DFT results

Q: What does r2SCAN+rVV10 give for Cu2ZrTe3 [C2/m]?
A: The magnetization M is 0.00 μ_B/atom.

Task: estimate the Boltzmann equation in PET-MAD, on a structure that the potential relaxed and DFT didn't result for AgGaGe2P4 [I-4] (temperature: 300, grain: 50).
Answer: mean phonon thermal conductivity κ_ph at 300 K and 50 nm grain size from the Boltzmann transport equation with a machine-learned interatomic potential 4.23 W/(m K)

Q: What does Boltzmann equation in r2SCAN give for LuGaO3 [P6_3cm] (temperature: 300)?
A: The r²SCAN-calculated mean κ_ph at 300 K is 15.2 W/(m K), the smallest principal value of the lattice thermal conductivity tensor at 300 K from the Boltzmann transport equation with r²SCAN is 14.41 W/(m K), the r2SCAN Boltzmann-transport lattice thermal conductivity anisotropy (highest/lowest direction) at 300 K is 1.17, the average phonon linewidth-to-frequency ratio at 300 K from the Boltzmann transport equation with r2SCAN is 1.84 % and the off-diagonal share of the lattice thermal conductivity at 300 K from r2SCAN Boltzmann transport is 4.00 %.

Q: What does r2SCAN+U, an upper bound give for R-phase BiFeO3?
A: The polarisation switching energy barrier E_b is 61.8 meV per atom.

Q: What does r2SCAN give for the BaWON2(001) surface [Pna2_1] (remark: may be polar)?
A: The surface energy γ is 3.83 J/m^2.

Task: estimate the r2SCAN result for tetragonal CsN3.
Answer: mass density 3.32 g/cc, energy relative to competing phases -14 meV per atom and cohesive energy (E_coh) 3.95 eV atom⁻¹
Experimentally, CsN3 (I4/mcm) has a density of 3.5 g/cm³ (approximate).

Q: What does r2SCAN give for Fe7Te6 [Cmm2] (remark: the magnetic order is undecided)?
A: The magnetization M is 0.00 μ_B/atom.

Task: estimate the r2SCAN+rVV10 result for Li3Ti4PdPt3In3Sn [R3m].
Answer: mass density 9.20 g/cc, energy relative to competing phases 8 meV per atom and cohesive energy (E_coh) 4.63 eV atom⁻¹